Calculated properties

| Crystal | System | Theory | Remark | log10 of the probability of reaction per impinging gas molecule at 300 °C, provided the layer does not block it |
|---|---|---|---|---|
| bond-breaking step N2H4* → NH2NH* + H* on bromine-precovered molybdenum (110), 6.2 Br nm⁻² | slab cell with a surface area of 1.12 nm² | harmonic transition-state theory on optB88-vdW//rev-vdW-DF2 | the same calculation in rev-vdW-DF2 missed its lab check on clean surfaces' barriers; any barrier to entering the layer is left out | 0.0 |
| the reaction Ru(acac)2(CO)2* → Ru(acac)2(CO)* + CO* on Ru(0001) precovered with 1.3 acac per nm² | 1.59 nm² cell, acac: acetylacetonate | harmonic transition-state theory on optB88-vdW//rev-vdW-DF2 | the same calculation in rev-vdW-DF2 missed its lab check on clean surfaces' barriers; any barrier to entering the layer is left out; may be too fast, as any rise to the separated fragments isn't counted | 0.0 |